First-principles data

| Formula | Space group | Method | ΔHf [eV per atom] |
|---|---|---|---|
| NdTmH2Br4 | P-6m2 | r²SCAN+rVV10 | -1.7 |